Relaxed structures from a DFT study of Cu at the coincidence interface of Ir(111) with Ti(0001)

They can include metastable forms and reference structures, such as a clean host or a free molecule. Learned potentials proposed many of the starting structures, and made any amorphous part.

A periodic cell (CuIr96Ti52), relaxed in r2SCAN with the first 29 atoms held:
149
Lattice="10.8748 0 0 -5.4374 9.4178 0 -5.4374 3.1393 22.3239" pbc="T T T"
Ti -0.002 6.284 19.04
Ti -1.006 3.312 19.089
Ti 2.098 4.224 19.104
Ti -5.723 4.814 19.077
Ti -2.835 5.494 19.104
Ti 3.073 6.9 19.089
Ti -4.778 7.693 19.085
Ti -2.073 8.639 19.089
Ti 0.731 9.132 19.104
Ti -7.268 9.715 19.085
Ti -4.272 10.86 19.085
Ti -1.306 11.481 19.077
Ti -9.289 11.973 19.077
Ir 2.733 3.051 21.202
Ir 5.435 3.144 21.175
Ir -2.685 3.217 21.197
Ir 0.084 3.154 21.236
Ir -4.169 5.532 21.202
Ir -1.327 5.504 21.198
Ir 1.336 5.526 21.198
Ir 3.996 5.493 21.197
Ir -2.755 7.774 21.236
Ir -0.015 7.821 21.198
Ir 2.666 7.923 21.236
Ir -1.316 10.141 21.197
Ir 1.43 10.268 21.202
Ir -5.53 7.881 21.323
Ir -4.059 10.115 21.323
Ir -6.73 10.272 21.323
Ir -0.022 1.57 1.169
Ir 2.695 1.586 1.168
Ir 5.453 1.578 1.169
Ir 8.155 1.56 1.17
Ir -1.406 3.925 1.194
Ir 1.315 3.92 1.193
Ir 4.063 3.916 1.168
Ir 6.782 3.954 1.168
Ir -2.716 6.33 1.193
Ir -0.006 6.288 1.23
Ir 2.743 6.256 1.197
Ir 5.447 6.3 1.17
Ir 1.388 8.614 1.192
Ir 4.091 8.632 1.171
Ir -4.082 8.662 1.17
Ir -1.352 8.681 1.196
Ir 1.35 0.803 3.379
Ir 4.073 0.812 3.387
Ir 6.791 0.792 3.388
Ir 9.504 0.791 3.386
Ir -0.025 3.146 3.386
Ir 2.705 3.149 3.394
Ir 5.431 3.149 3.396
Ir 8.133 3.147 3.385
Ir -1.376 5.508 3.402
Ir 1.355 5.498 3.401
Ir 4.082 5.497 3.395
Ir 6.792 5.508 3.39
Ir 2.724 7.847 3.388
Ir -2.722 7.88 3.392
Ir -0.002 7.867 3.402
Ir 5.439 7.859 3.384
Ir -1.369 2.375 5.593
Ir 1.349 2.361 5.597
Ir 4.074 2.37 5.605
Ir 6.795 2.377 5.606
Ir -2.739 4.736 5.609
Ir -0.016 4.718 5.596
Ir 2.709 4.713 5.603
Ir 5.424 4.723 5.61
Ir -4.099 7.087 5.602
Ir -1.376 7.087 5.597
Ir 1.353 7.08 5.597
Ir 4.067 7.069 5.597
Ir -5.45 9.433 5.592
Ir -2.729 9.436 5.6
Ir 0.005 9.445 5.605
Ir 2.725 9.439 5.6
Ir -0.015 1.587 7.803
Ir 2.737 1.588 7.811
Ir 5.447 1.605 7.822
Ir 8.159 1.604 7.812
Ir 1.338 3.906 7.799
Ir 4.065 3.93 7.829
Ir 6.778 3.942 7.829
Ir -1.397 3.965 7.809
Ir -2.758 6.329 7.807
Ir -0.018 6.3 7.776
Ir 2.695 6.271 7.805
Ir 5.415 6.283 7.824
Ir 4.078 8.63 7.815
Ir -4.097 8.671 7.833
Ir -1.338 8.665 7.8
Ir 1.387 8.67 7.795
Ir 1.261 5.439 10.009
Ir -1.41 5.614 10.042
Ir 2.712 7.796 10.037
Ir 0.049 7.854 9.992
Cu -6.762 10.135 9.98
Ir -0.091 3.143 10.073
Ir 2.671 3.094 10.14
Ir -2.72 3.21 10.128
Ir -4.135 5.51 10.113
Ir 3.998 5.459 10.106
Ir -5.429 7.835 10.109
Ir -2.725 7.961 10.08
Ir -1.294 10.196 10.119
Ir 1.411 10.247 10.086
Ir -4.103 10.255 10.063
Ir 5.438 3.155 10.155
Ti -2.096 1.88 12.149
Ti 1.603 8.704 12.105
Ti 1.008 2.93 12.237
Ti -1.134 4.705 12.224
Ti 1.984 5.911 12.194
Ti 5.033 6.237 12.226
Ti -3.191 6.826 12.174
Ti -0.868 7.964 12.229
Ti -4.784 9.285 12.249
Ti 3.865 3.698 12.286
Ti -4.003 4.079 12.306
Ti -2.451 10.369 12.297
Ti 0.246 10.981 12.297
Ir 3.895 8.385 12.423
Ti 0.024 6.283 14.42
Ti -3.671 2.506 14.505
Ti -0.871 3.273 14.514
Ti 2.079 4.163 14.501
Ti 5.11 4.753 14.549
Ti -2.86 5.553 14.518
Ti 3.024 6.994 14.495
Ti -7.08 9.824 14.515
Ti -4.97 7.664 14.56
Ti -2.255 8.481 14.552
Ti 0.643 9.182 14.58
Ti -4.164 10.722 14.618
Ti -1.272 11.425 14.6
Ti 0.846 2.984 16.809
Ti 3.731 3.689 16.844
Ti -4.107 4.286 16.819
Ti -1.2 5.036 16.762
Ti 1.665 5.855 16.764
Ti -6.242 6.538 16.821
Ti -3.315 7.184 16.812
Ti -0.5 7.916 16.769
Ti 2.459 8.657 16.756
Ti -5.428 9.383 16.838
Ti -2.524 10.136 16.84
Ti 0.389 10.858 16.849
Ti -7.49 11.518 16.831

A periodic cell (CuIr96Ti52), relaxed in r2SCAN with the first 29 atoms held:
149
Lattice="10.8748 0 0 -5.4374 9.4178 0 -5.4374 3.1393 22.3239" pbc="T T T"
Ti -0.002 6.284 19.04
Ti -1.006 3.312 19.089
Ti 2.098 4.224 19.104
Ti -5.723 4.814 19.077
Ti -2.835 5.494 19.104
Ti 3.073 6.9 19.089
Ti -4.778 7.693 19.085
Ti -2.073 8.639 19.089
Ti 0.731 9.132 19.104
Ti -7.268 9.715 19.085
Ti -4.272 10.86 19.085
Ti -1.306 11.481 19.077
Ti -9.289 11.973 19.077
Ir 2.733 3.051 21.202
Ir 5.435 3.144 21.175
Ir -2.685 3.217 21.197
Ir 0.084 3.154 21.236
Ir -4.169 5.532 21.202
Ir -1.327 5.504 21.198
Ir 1.336 5.526 21.198
Ir 3.996 5.493 21.197
Ir -2.755 7.774 21.236
Ir -0.015 7.821 21.198
Ir 2.666 7.923 21.236
Ir -1.316 10.141 21.197
Ir 1.43 10.268 21.202
Ir -5.53 7.881 21.323
Ir -4.059 10.115 21.323
Ir -6.73 10.272 21.323
Ir -0.002 1.577 1.169
Ir 2.717 1.592 1.169
Ir 5.475 1.584 1.168
Ir 8.175 1.568 1.173
Ir -1.386 3.932 1.197
Ir 1.333 3.928 1.193
Ir 4.083 3.922 1.169
Ir 6.802 3.958 1.17
Ir -2.695 6.337 1.191
Ir 0.014 6.296 1.23
Ir 2.764 6.267 1.195
Ir 5.471 6.309 1.167
Ir 1.409 8.622 1.196
Ir 4.114 8.641 1.172
Ir -4.058 8.67 1.167
Ir -1.328 8.687 1.196
Ir 1.386 0.814 3.377
Ir 4.11 0.822 3.386
Ir 6.828 0.805 3.394
Ir 9.541 0.803 3.388
Ir 0.009 3.157 3.387
Ir 2.743 3.164 3.389
Ir 5.468 3.163 3.39
Ir 8.17 3.154 3.397
Ir -1.34 5.52 3.406
Ir 1.393 5.513 3.394
Ir 4.122 5.512 3.384
Ir 6.828 5.522 3.4
Ir -2.686 7.891 3.394
Ir 0.036 7.879 3.403
Ir 2.765 7.86 3.395
Ir 5.477 7.871 3.377
Ir -1.32 2.39 5.605
Ir 1.401 2.377 5.595
Ir 4.118 2.373 5.6
Ir 6.836 2.388 5.616
Ir -2.69 4.747 5.613
Ir 0.031 4.742 5.588
Ir 2.762 4.727 5.595
Ir 5.475 4.736 5.606
Ir -4.036 7.094 5.608
Ir -1.322 7.097 5.604
Ir 1.416 7.096 5.599
Ir 4.137 7.095 5.599
Ir -5.387 9.45 5.592
Ir -2.675 9.443 5.597
Ir 0.054 9.452 5.608
Ir 2.779 9.455 5.598
Ir 0.035 1.614 7.821
Ir 2.765 1.577 7.801
Ir 5.488 1.609 7.823
Ir 8.21 1.613 7.826
Ir 1.396 3.943 7.766
Ir 4.136 3.94 7.796
Ir -1.342 3.975 7.8
Ir 6.826 3.962 7.841
Ir 0.069 6.329 7.774
Ir 2.792 6.289 7.791
Ir 5.488 6.288 7.833
Ir -4.018 8.67 7.817
Ir -1.28 8.682 7.809
Ir 1.462 8.687 7.793
Ir 4.154 8.667 7.832
Ir -2.67 6.324 7.854
Cu 2.697 3.11 9.867
Ir 1.42 5.532 9.946
Ir 0.023 3.23 9.992
Ir 0.155 7.896 10.004
Ir 5.451 3.146 10.127
Ir -2.702 3.251 10.109
Ir 4.064 5.459 10.113
Ir -1.283 5.619 10.079
Ir -5.328 7.903 10.096
Ir -2.648 7.947 10.083
Ir 2.86 7.852 10.078
Ir 1.45 10.285 10.11
Ir -4.056 5.565 10.206
Ir -4.043 10.24 10.152
Ir -1.279 10.208 10.151
Ir -6.704 10.286 10.185
Ti 3.602 3.591 12.108
Ti 0.499 2.285 12.244
Ti 2.223 6.237 12.245
Ti -0.717 7.754 12.182
Ti 2.175 8.854 12.173
Ti -2.399 1.948 12.26
Ti 6.361 4.119 12.308
Ti -1.96 4.703 12.273
Ir 0.417 4.765 12.255
Ti 4.822 6.431 12.268
Ti -3.456 7.112 12.298
Ti -5.735 9.136 12.307
Ti -2.686 9.956 12.281
Ti 0.092 10.787 12.272
Ti 1.899 4.024 14.369
Ti -0.111 6.17 14.426
Ti 7.019 2.543 14.532
Ti -0.979 3.264 14.508
Ti 4.723 4.739 14.488
Ti 0.692 9.062 14.478
Ti -1.448 11.381 14.487
Ti -3.175 5.5 14.574
Ti 2.998 7.106 14.638
Ti -5.027 7.657 14.62
Ti -2.13 8.381 14.551
Ti -7.228 9.901 14.571
Ti -4.309 10.484 14.594
Ti -1.285 5.009 16.745
Ti 1.633 5.763 16.704
Ti 0.793 2.957 16.772
Ti 3.652 3.652 16.828
Ti -4.243 4.286 16.824
Ti -6.232 6.492 16.849
Ti -3.311 7.202 16.833
Ti -0.469 7.907 16.78
Ti 2.38 8.693 16.803
Ti -2.602 10.123 16.83
Ti 0.302 10.792 16.818
Ti -7.558 11.543 16.848
Ti -5.525 9.379 16.871

A periodic cell (CuIr95Ti52), relaxed in r2SCAN with the first 29 atoms held:
148
Lattice="10.8748 0 0 -5.4374 9.4178 0 -5.4374 3.1393 22.3239" pbc="T T T"
Ti -0.002 6.284 19.04
Ti -1.006 3.312 19.089
Ti 2.098 4.224 19.104
Ti -5.723 4.814 19.077
Ti -2.835 5.494 19.104
Ti 3.073 6.9 19.089
Ti -4.778 7.693 19.085
Ti -2.073 8.639 19.089
Ti 0.731 9.132 19.104
Ti -7.268 9.715 19.085
Ti -4.272 10.86 19.085
Ti -1.306 11.481 19.077
Ti -9.289 11.973 19.077
Ir 2.733 3.051 21.202
Ir 5.435 3.144 21.175
Ir -2.685 3.217 21.197
Ir 0.084 3.154 21.236
Ir -4.169 5.532 21.202
Ir -1.327 5.504 21.198
Ir 1.336 5.526 21.198
Ir 3.996 5.493 21.197
Ir -2.755 7.774 21.236
Ir -0.015 7.821 21.198
Ir 2.666 7.923 21.236
Ir -1.316 10.141 21.197
Ir 1.43 10.268 21.202
Ir -5.53 7.881 21.323
Ir -4.059 10.115 21.323
Ir -6.73 10.272 21.323
Ir -0.02 1.57 1.179
Ir 2.7 1.582 1.172
Ir 5.456 1.574 1.171
Ir 8.156 1.557 1.172
Ir -1.404 3.92 1.196
Ir 1.317 3.915 1.196
Ir 4.065 3.91 1.172
Ir 6.784 3.948 1.171
Ir -2.713 6.325 1.195
Ir -0.002 6.284 1.232
Ir 2.746 6.251 1.196
Ir 5.449 6.293 1.172
Ir 1.39 8.61 1.195
Ir 4.089 8.625 1.179
Ir -4.075 8.655 1.179
Ir -1.349 8.679 1.196
Ir 1.354 0.797 3.385
Ir 4.079 0.804 3.396
Ir 6.795 0.785 3.397
Ir 9.509 0.781 3.385
Ir -0.021 3.135 3.395
Ir 2.713 3.145 3.398
Ir 5.435 3.143 3.399
Ir 8.14 3.138 3.395
Ir -1.367 5.501 3.403
Ir 1.358 5.492 3.405
Ir 4.087 5.489 3.396
Ir 6.798 5.501 3.397
Ir 2.733 7.84 3.396
Ir -2.718 7.873 3.396
Ir 0.005 7.856 3.404
Ir 5.445 7.853 3.385
Ir 1.354 2.348 5.606
Ir -1.359 2.363 5.604
Ir 4.08 2.351 5.615
Ir 6.798 2.366 5.615
Ir -2.728 4.728 5.611
Ir -0.008 4.704 5.601
Ir 2.706 4.7 5.611
Ir 5.427 4.712 5.615
Ir -4.088 7.074 5.605
Ir -1.368 7.076 5.601
Ir 1.368 7.069 5.601
Ir 4.072 7.067 5.605
Ir -5.439 9.422 5.603
Ir -2.719 9.418 5.604
Ir 0.014 9.421 5.611
Ir 2.728 9.425 5.606
Cu -0.002 6.282 7.713
Ir -0.022 1.576 7.826
Ir 2.738 1.561 7.83
Ir 5.459 1.58 7.837
Ir 8.155 1.596 7.83
Ir -1.398 3.938 7.794
Ir 1.363 3.873 7.804
Ir 4.071 3.905 7.838
Ir 6.777 3.942 7.836
Ir 2.725 6.243 7.795
Ir -2.77 6.305 7.803
Ir 5.415 6.27 7.83
Ir 4.084 8.616 7.826
Ir -4.067 8.654 7.826
Ir -1.334 8.662 7.793
Ir 1.402 8.668 7.803
Ir 1.266 5.472 9.939
Ir -1.337 5.586 9.935
Ir 0.064 7.785 9.934
Ir -0.073 3.149 10.079
Ir 2.684 3.068 10.145
Ir 5.437 3.143 10.146
Ir -2.735 3.234 10.13
Ir 4.004 5.438 10.13
Ir -4.127 5.562 10.145
Ir 2.744 7.785 10.078
Ir -5.432 7.881 10.123
Ir -2.679 7.91 10.077
Ir -6.775 10.184 10.122
Ir -4.111 10.198 10.123
Ir -1.273 10.173 10.129
Ir 1.439 10.213 10.143
Ti -2.107 2.054 12.224
Ti 0.981 2.968 12.246
Ti -1.236 4.837 12.185
Ti 1.875 5.93 12.186
Ti 4.72 6.564 12.227
Ti -3.358 7.09 12.245
Ti -0.628 8.076 12.184
Ti 2.391 8.785 12.247
Ti -2.601 10.226 12.224
Ti 3.856 3.718 12.257
Ti -4.142 4.224 12.258
Ti -5.431 9.42 12.279
Ti 0.297 10.897 12.258
Ti 0.003 6.281 14.409
Ti -3.759 2.603 14.506
Ti -0.857 3.329 14.517
Ti 2.085 4.154 14.492
Ti 5.069 4.861 14.507
Ti -2.881 5.543 14.493
Ti 2.987 7.013 14.518
Ti -2.124 8.5 14.516
Ti 0.803 9.147 14.493
Ti -1.302 11.379 14.506
Ti -4.977 7.746 14.552
Ti -7.114 9.862 14.551
Ti -4.213 10.656 14.552
Ti 0.847 2.971 16.794
Ti 3.758 3.684 16.827
Ti -4.13 4.325 16.827
Ti -1.214 5.056 16.762
Ti 1.668 5.845 16.762
Ti -6.237 6.556 16.825
Ti -3.293 7.207 16.794
Ti -0.457 7.947 16.761
Ti 2.445 8.674 16.793
Ti -2.556 10.162 16.825
Ti 0.369 10.838 16.826
Ti -7.52 11.549 16.826
Ti -5.44 9.423 16.868

A periodic cell (CuIr95Ti52), relaxed in r2SCAN with the first 29 atoms held:
148
Lattice="10.8748 0 0 -5.4374 9.4178 0 -5.4374 3.1393 22.3239" pbc="T T T"
Ti -0.002 6.284 19.04
Ti -1.006 3.312 19.089
Ti 2.098 4.224 19.104
Ti -5.723 4.814 19.077
Ti -2.835 5.494 19.104
Ti 3.073 6.9 19.089
Ti -4.778 7.693 19.085
Ti -2.073 8.639 19.089
Ti 0.731 9.132 19.104
Ti -7.268 9.715 19.085
Ti -4.272 10.86 19.085
Ti -1.306 11.481 19.077
Ti -9.289 11.973 19.077
Ir 2.733 3.051 21.202
Ir 5.435 3.144 21.175
Ir -2.685 3.217 21.197
Ir 0.084 3.154 21.236
Ir -4.169 5.532 21.202
Ir -1.327 5.504 21.198
Ir 1.336 5.526 21.198
Ir 3.996 5.493 21.197
Ir -2.755 7.774 21.236
Ir -0.015 7.821 21.198
Ir 2.666 7.923 21.236
Ir -1.316 10.141 21.197
Ir 1.43 10.268 21.202
Ir -5.53 7.881 21.323
Ir -4.059 10.115 21.323
Ir -6.73 10.272 21.323
Ir -0.017 1.563 1.171
Ir 2.702 1.579 1.171
Ir 5.46 1.572 1.171
Ir 8.161 1.554 1.173
Ir -1.4 3.918 1.197
Ir 1.32 3.913 1.197
Ir 4.067 3.908 1.17
Ir 6.788 3.945 1.171
Ir 2.748 6.25 1.196
Ir -2.704 6.321 1.204
Ir 0.002 6.283 1.229
Ir 5.448 6.29 1.182
Ir 1.394 8.61 1.195
Ir 4.096 8.628 1.173
Ir -4.077 8.661 1.179
Ir -1.343 8.677 1.197
Ir 1.361 0.794 3.39
Ir 4.084 0.803 3.396
Ir 6.801 0.783 3.397
Ir 9.515 0.782 3.391
Ir -0.011 3.135 3.395
Ir 2.717 3.143 3.396
Ir 5.44 3.14 3.398
Ir 8.147 3.134 3.396
Ir -1.366 5.499 3.403
Ir 1.365 5.485 3.401
Ir 4.094 5.488 3.396
Ir 6.802 5.5 3.397
Ir 2.736 7.839 3.394
Ir -2.711 7.872 3.391
Ir 0.011 7.857 3.403
Ir 5.45 7.852 3.388
Ir 1.362 2.349 5.61
Ir -1.345 2.365 5.612
Ir 4.076 2.354 5.618
Ir 6.806 2.363 5.614
Ir -2.725 4.723 5.606
Ir -0.001 4.707 5.599
Ir 2.72 4.696 5.603
Ir 5.432 4.712 5.611
Ir -4.083 7.073 5.609
Ir -1.357 7.068 5.598
Ir 1.375 7.056 5.601
Ir 4.084 7.058 5.601
Ir -5.426 9.424 5.604
Ir -2.713 9.423 5.608
Ir 0.023 9.427 5.609
Ir 2.739 9.426 5.609
Ir 2.761 1.546 7.831
Ir -0.019 1.56 7.831
Ir 5.459 1.576 7.835
Ir 8.163 1.59 7.829
Ir -1.395 3.949 7.807
Cu 1.349 3.851 7.781
Ir 4.094 3.896 7.823
Ir 6.782 3.932 7.828
Ir 2.72 6.242 7.794
Ir -2.733 6.308 7.803
Ir 0.001 6.29 7.764
Ir 5.43 6.261 7.825
Ir -1.312 8.643 7.804
Ir 1.408 8.637 7.809
Ir 4.097 8.609 7.826
Ir -4.058 8.657 7.828
Ir 1.31 5.357 9.932
Ir -1.355 5.565 9.995
Ir 0.113 7.801 10.023
Ir -0.092 3.122 10.105
Ir 2.679 3.069 10.124
Ir -2.737 3.228 10.122
Ir 4.005 5.425 10.101
Ir -4.113 5.554 10.123
Ir 2.779 7.776 10.08
Ir -5.417 7.872 10.12
Ir -2.674 7.911 10.088
Ir -1.254 10.149 10.127
Ir -6.774 10.158 10.126
Ir -4.107 10.199 10.119
Ir 1.444 10.208 10.121
Ir 5.438 3.131 10.154
Ti -2.099 2.06 12.214
Ti 0.975 2.98 12.233
Ti 3.832 3.729 12.232
Ti 1.76 6.025 12.161
Ti 4.664 6.57 12.215
Ti -3.403 7.08 12.239
Ti -0.682 8.022 12.24
Ti 2.345 8.801 12.23
Ti -2.608 10.228 12.212
Ti -4.155 4.226 12.252
Ti -1.228 4.847 12.254
Ti -5.44 9.413 12.281
Ti 0.282 10.894 12.252
Ti -0.003 6.28 14.445
Ti -3.763 2.609 14.496
Ti -0.87 3.315 14.533
Ti 2.071 4.18 14.476
Ti 5.053 4.86 14.5
Ti -2.904 5.556 14.505
Ti 2.959 7.024 14.511
Ti -2.171 8.506 14.524
Ti 0.777 9.156 14.499
Ti -7.135 9.864 14.546
Ti -4.223 10.664 14.55
Ti -1.32 11.387 14.495
Ti -5.003 7.742 14.551
Ti 0.845 2.979 16.79
Ti 3.746 3.684 16.824
Ti -4.139 4.324 16.825
Ti -1.233 5.05 16.77
Ti 1.676 5.842 16.766
Ti -6.248 6.558 16.822
Ti -3.305 7.209 16.799
Ti -0.473 7.959 16.766
Ti 2.438 8.671 16.792
Ti -2.562 10.165 16.826
Ti 0.363 10.848 16.825
Ti -7.531 11.545 16.827
Ti -5.448 9.428 16.864

A periodic cell (CuIr95Ti52), relaxed in r2SCAN with the first 29 atoms held:
148
Lattice="10.8748 0 0 -5.4374 9.4178 0 -5.4374 3.1393 22.3239" pbc="T T T"
Ti -0.002 6.284 19.04
Ti -1.006 3.312 19.089
Ti 2.098 4.224 19.104
Ti -5.723 4.814 19.077
Ti -2.835 5.494 19.104
Ti 3.073 6.9 19.089
Ti -4.778 7.693 19.085
Ti -2.073 8.639 19.089
Ti 0.731 9.132 19.104
Ti -7.268 9.715 19.085
Ti -4.272 10.86 19.085
Ti -1.306 11.481 19.077
Ti -9.289 11.973 19.077
Ir 2.733 3.051 21.202
Ir 5.435 3.144 21.175
Ir -2.685 3.217 21.197
Ir 0.084 3.154 21.236
Ir -4.169 5.532 21.202
Ir -1.327 5.504 21.198
Ir 1.336 5.526 21.198
Ir 3.996 5.493 21.197
Ir -2.755 7.774 21.236
Ir -0.015 7.821 21.198
Ir 2.666 7.923 21.236
Ir -1.316 10.141 21.197
Ir 1.43 10.268 21.202
Ir -5.53 7.881 21.323
Ir -4.059 10.115 21.323
Ir -6.73 10.272 21.323
Ir -0.014 1.559 1.181
Ir 2.699 1.579 1.172
Ir 5.456 1.571 1.17
Ir 8.153 1.551 1.18
Ir -1.402 3.924 1.205
Ir 1.318 3.912 1.196
Ir 4.064 3.908 1.171
Ir 6.782 3.946 1.17
Ir 2.745 6.249 1.198
Ir -2.713 6.324 1.194
Ir -0.001 6.281 1.23
Ir 5.449 6.293 1.172
Ir 1.391 8.607 1.194
Ir 4.094 8.624 1.172
Ir -4.079 8.655 1.171
Ir -1.348 8.675 1.199
Ir 1.354 0.792 3.393
Ir 4.08 0.798 3.397
Ir 6.798 0.782 3.395
Ir 9.509 0.777 3.387
Ir -0.018 3.132 3.395
Ir 2.715 3.139 3.398
Ir 5.434 3.138 3.399
Ir 8.138 3.132 3.393
Ir -1.372 5.493 3.403
Ir 1.36 5.487 3.404
Ir 4.086 5.486 3.395
Ir 6.795 5.498 3.395
Ir 2.73 7.836 3.395
Ir 5.444 7.848 3.388
Ir -2.715 7.869 3.392
Ir 0.002 7.858 3.404
Ir 1.354 2.335 5.607
Ir 4.079 2.335 5.621
Ir -1.365 2.356 5.606
Ir 6.797 2.354 5.613
Ir -2.733 4.721 5.603
Ir -0.013 4.703 5.596
Ir 2.712 4.688 5.609
Ir 5.426 4.707 5.613
Ir -4.084 7.074 5.607
Ir -1.363 7.069 5.597
Ir 1.357 7.067 5.606
Ir 4.073 7.059 5.605
Ir -5.438 9.418 5.601
Ir -2.718 9.414 5.604
Ir 0.011 9.421 5.615
Ir 2.724 9.424 5.608
Ir -0.019 1.565 7.827
Ir 2.728 1.565 7.826
Ir 5.456 1.59 7.829
Ir 8.145 1.582 7.828
Ir 1.344 3.879 7.8
Ir 4.074 3.897 7.832
Ir 6.777 3.933 7.825
Ir -1.396 3.952 7.8
Ir 2.704 6.236 7.809
Ir -2.756 6.298 7.794
Ir 0.005 6.268 7.771
Ir 5.419 6.268 7.83
Ir -4.084 8.645 7.821
Cu -1.316 8.646 7.789
Ir 1.41 8.637 7.807
Ir 4.084 8.614 7.829
Ir 1.294 5.415 10.01
Ir -1.379 5.59 9.989
Ir 0.085 7.821 9.998
Ir -2.643 7.933 10.03
Ir -0.086 3.125 10.079
Ir 2.692 3.065 10.132
Ir -2.734 3.23 10.114
Ir 4.007 5.436 10.117
Ir -4.124 5.556 10.117
Ir 2.779 7.778 10.097
Ir -5.421 7.877 10.13
Ir -1.255 10.146 10.128
Ir -6.77 10.172 10.121
Ir -4.097 10.186 10.115
Ir 1.434 10.2 10.119
Ir 5.439 3.146 10.153
Ti -2.082 2.078 12.216
Ti 1.011 3.005 12.227
Ti -4.122 4.24 12.25
Ti -1.162 4.868 12.238
Ti 1.827 6.021 12.232
Ti 4.712 6.583 12.221
Ti -3.361 7.093 12.176
Ti -0.641 8.04 12.224
Ti 2.381 8.827 12.235
Ti -2.586 10.248 12.211
Ti 0.288 10.915 12.244
Ti 3.853 3.753 12.25
Ti -5.427 9.442 12.282
Ti -3.751 2.62 14.496
Ti -0.847 3.329 14.522
Ti 2.086 4.177 14.493
Ti 5.071 4.873 14.502
Ti -2.881 5.577 14.484
Ti 0.011 6.297 14.462
Ti 2.996 7.046 14.527
Ti -4.963 7.759 14.544
Ti -2.153 8.51 14.511
Ti 0.8 9.168 14.496
Ti -4.208 10.682 14.549
Ti -1.299 11.395 14.497
Ti -7.116 9.877 14.551
Ti 0.848 2.982 16.794
Ti 3.759 3.688 16.826
Ti -4.129 4.334 16.823
Ti -1.227 5.051 16.768
Ti 1.688 5.848 16.771
Ti -6.231 6.565 16.824
Ti -3.289 7.212 16.791
Ti -0.465 7.973 16.764
Ti 2.442 8.679 16.794
Ti -2.556 10.166 16.823
Ti 0.374 10.852 16.825
Ti -7.519 11.553 16.827
Ti -5.436 9.428 16.865

A periodic cell (CuIr95Ti52), relaxed in r2SCAN with the first 29 atoms held:
148
Lattice="10.8748 0 0 -5.4374 9.4178 0 -5.4374 3.1393 22.3239" pbc="T T T"
Ti -0.002 6.284 19.04
Ti -1.006 3.312 19.089
Ti 2.098 4.224 19.104
Ti -5.723 4.814 19.077
Ti -2.835 5.494 19.104
Ti 3.073 6.9 19.089
Ti -4.778 7.693 19.085
Ti -2.073 8.639 19.089
Ti 0.731 9.132 19.104
Ti -7.268 9.715 19.085
Ti -4.272 10.86 19.085
Ti -1.306 11.481 19.077
Ti -9.289 11.973 19.077
Ir 2.733 3.051 21.202
Ir 5.435 3.144 21.175
Ir -2.685 3.217 21.197
Ir 0.084 3.154 21.236
Ir -4.169 5.532 21.202
Ir -1.327 5.504 21.198
Ir 1.336 5.526 21.198
Ir 3.996 5.493 21.197
Ir -2.755 7.774 21.236
Ir -0.015 7.821 21.198
Ir 2.666 7.923 21.236
Ir -1.316 10.141 21.197
Ir 1.43 10.268 21.202
Ir -5.53 7.881 21.323
Ir -4.059 10.115 21.323
Ir -6.73 10.272 21.323
Ir -0.021 1.563 1.171
Ir 2.697 1.58 1.17
Ir 5.455 1.574 1.172
Ir 8.156 1.555 1.17
Ir -1.408 3.917 1.204
Ir 1.322 3.912 1.205
Ir 4.063 3.911 1.169
Ir 6.783 3.949 1.169
Ir -2.715 6.327 1.194
Ir -0.002 6.291 1.237
Ir 2.745 6.253 1.197
Ir 5.448 6.296 1.172
Ir 1.391 8.611 1.194
Ir 4.093 8.628 1.173
Ir -4.081 8.659 1.172
Ir -1.35 8.678 1.196
Ir 1.352 0.797 3.388
Ir 4.079 0.806 3.392
Ir 6.791 0.788 3.395
Ir 9.505 0.782 3.388
Ir -0.024 3.135 3.392
Ir 2.709 3.145 3.396
Ir 5.433 3.141 3.398
Ir 8.137 3.14 3.395
Ir -1.374 5.499 3.4
Ir 1.359 5.49 3.404
Ir 4.087 5.49 3.396
Ir 6.792 5.501 3.397
Ir 2.73 7.842 3.394
Ir -2.72 7.873 3.393
Ir 0.002 7.857 3.402
Ir 5.441 7.853 3.389
Ir 1.355 2.348 5.605
Ir -1.372 2.365 5.605
Ir 4.077 2.351 5.611
Ir 6.791 2.361 5.617
Ir -2.739 4.72 5.606
Ir -0.013 4.706 5.6
Ir 2.71 4.69 5.607
Ir 5.424 4.702 5.618
Ir -4.094 7.077 5.605
Ir -1.364 7.079 5.595
Ir 1.358 7.067 5.595
Ir 4.07 7.064 5.605
Ir -5.444 9.424 5.604
Ir -2.713 9.429 5.606
Ir 0.009 9.432 5.605
Ir 2.717 9.434 5.61
Ir -0.023 1.575 7.829
Ir 2.728 1.569 7.82
Cu 5.461 1.585 7.834
Ir 8.155 1.583 7.83
Ir 1.346 3.889 7.803
Ir 4.074 3.916 7.826
Ir 6.776 3.947 7.823
Ir -1.403 3.952 7.803
Ir 2.708 6.24 7.804
Ir -2.753 6.311 7.8
Ir -0.004 6.288 7.768
Ir 5.418 6.267 7.833
Ir -1.332 8.648 7.795
Ir 1.4 8.637 7.795
Ir 4.081 8.622 7.831
Ir -4.068 8.656 7.83
Ir 1.286 5.438 10.01
Ir -1.388 5.592 9.997
Ir 0.075 7.841 9.977
Ir -0.089 3.134 10.081
Ir 2.694 3.071 10.107
Ir -2.744 3.228 10.111
Ir 4.004 5.441 10.124
Ir -4.122 5.57 10.128
Ir 2.761 7.78 10.09
Ir -5.432 7.886 10.115
Ir -2.688 7.941 10.086
Ir -6.777 10.181 10.13
Ir -4.121 10.206 10.129
Ir -1.257 10.197 10.098
Ir 1.432 10.199 10.143
Ir 5.44 3.136 10.171
Ti -2.065 2.083 12.22
Ti 1.027 2.971 12.226
Ti 3.861 3.733 12.246
Ti -4.13 4.223 12.242
Ti -1.138 4.852 12.237
Ti 1.847 5.991 12.246
Ti 4.718 6.574 12.22
Ti -3.349 7.059 12.23
Ti -0.628 7.98 12.237
Ti 2.405 8.829 12.231
Ti -2.568 10.187 12.188
Ti 0.302 10.889 12.245
Ti -5.407 9.425 12.287
Ti -3.745 2.605 14.497
Ti -0.823 3.314 14.525
Ti 2.098 4.16 14.495
Ti 5.078 4.864 14.498
Ti -2.868 5.535 14.493
Ti 0.01 6.279 14.463
Ti 3.011 7.039 14.525
Ti -2.127 8.5 14.518
Ti 0.816 9.143 14.497
Ti -4.185 10.662 14.545
Ti -1.291 11.378 14.492
Ti -4.961 7.739 14.552
Ti -7.103 9.87 14.552
Ti 0.854 2.972 16.796
Ti 3.766 3.679 16.825
Ti -4.13 4.327 16.826
Ti -1.22 5.042 16.772
Ti 1.694 5.843 16.772
Ti -6.229 6.556 16.826
Ti -3.28 7.203 16.791
Ti -0.457 7.965 16.77
Ti 2.449 8.675 16.796
Ti -2.549 10.161 16.823
Ti 0.376 10.841 16.823
Ti -7.517 11.548 16.826
Ti -5.432 9.425 16.865
